HZO (Pc, #7), (Si_Hf + V_O) complex, at an O site coordinated by 2 Hf and 2 Zr (mean distance 2.19 Å), magnetic moment 1 μB in charge state +1 and 0 μB in charge state 0, metastable configuration in charge state 0 | r2SCAN meta-GGA (remark: one charge is never the lowest (negative U); the host also self-traps holes; such energies were too low in their lab check) | vertical emission energy if radiative (hole capture at charge 0) 2.62 eV | vertical photoionization energy (hole release from charge +1) 4.18 eV
amorphous In-Ga oxide (In:Ga = 1:5), O atom (neighbours Ga at 1.86 Å (which has 4 O), Ga at 1.94 Å (6 O), In at 2.13 Å (6 O)), defect-free, quenched sample 8, 1 eV broadening, energy scale calibrated to ZnO's measured peak | r2SCAN with half a core hole (remark: such values missed their lab check; a learned potential made the glass) | onset of the O K-edge absorption (where the cross-section reaches 0.25 Mb) 531.99 eV | centroid of the O K-edge absorption (over 528 to 548 eV) 539.20 eV | peak energy of the O K-edge absorption (1st of 4 peaks) 534.0 eV | peak energy of the O K-edge absorption (2nd of 4 peaks) 538.6 eV | peak energy of the O K-edge absorption (3rd of 4 peaks) 543.8 eV | peak energy of the O K-edge absorption (4th of 4 peaks) 547.1 eV
C2H6 adsorbate on a bare β-Si3N4(0001) slab, adsorbed as the whole molecule, 0.67 per square nanometre | r2SCAN+rVV10 (remark: the surface is metastable, as it has a lower form; at best metastable, as a reacted form is lower in r2SCAN+rVV10) | net Bader charge on the adsorbate 0.03 e | vacuum level shift on adsorption -0.51 eV
Ga3AlP4 (P-43m, #215), Hf_Ga defect, alloy with an ordered atomic arrangement | r2SCAN with HSE06 band edges + a polaron self-interaction correction (remark: spin-orbit coupling matters here, and is left out; less sure for a partly filled d or f shell; this method missed its lab check) | transition level above valence band (+1/0) 1.55 eV | transition level below conduction band (+1/0) 0.74 eV
amorphous indium-zinc oxide (1:2 In:Zn), O atom (bonded to 2 In and 1 Zn at 1.93 to 2.10 Å), defect-free, melt-quenched sample 4 | LAK on r2SCAN geometries (remark: such values missed their lab check; a learned potential made the glass) | quadrupole coupling C_Q of ¹⁷O 2.87 MHz
diamond cubic silicon, (Se_Si + Cl_i) complex, charge 0, spin 1/2, about Cs symmetry, nucleus: Si with 4 Si at 2.35 to 2.36 Å, 4.65 Å from the atom with the most spin, mean of 2 alike | PBEsol on HSE06 geometries (remark: probably depends on the cell's size; sensitive to the k-mesh; the isotropic part lacks core polarization) | isotropic ²⁹Si hyperfine coupling a -24.5 MHz | axial ²⁹Si hyperfine coupling b (A∥ = a + 2b) -0.12 MHz
shorted capacitor of polar (Pca21) Hf0.5Zr0.5O2 (001) on Ti-ended TiN(111) and under Ta-ended TaN(111), 8 cation planes thick, ordered alloy, rock-salt TiN and rock-salt TaN strained to fit the film, abrupt single-domain model, polarization counted from cubic fluorite, polarized toward the top interface, at the interface that the polarization points toward | r2SCAN+rVV10 (remark: not checked against measurements) | distance from the film's outermost cations to the electrode's first plane 2.55 Å | buckling of the electrode's first plane 0.35 Å | Bader charge of the nearer half of the electrode 1.27 e/nm² | mean Bader charge of the film's outermost O -1.32 e | greatest height of the film's O beyond its outermost cations 0.99 Å
alpha-TeO2 (P41212), Ir on Te's site | HSE06 hybrid DFT | distance from the Ir atom to its nearest neighbour, O (charge -5) 2.04 Å | displacement of the Ir atom from the lattice site (charge -5) 0.76 Å